* orthorhombic RhSn$_{4}$(110) (Ccce), 11.1 Å thick: r2SCAN mean NN distance 2.681 Å, vertical distance between the film's topmost and bottommost nuclei 10.08 Å, minimum nearest-neighbour distance 2.657 Å
* trigonal MgZn$_{2}$N$_{2}$(11-20) (P-3m1), 9.9 Å thick: r2SCAN mean NN distance 1.932 Å, vertical distance between the film's topmost and bottommost nuclei 9.145 Å, minimum nearest-neighbour distance 1.825 Å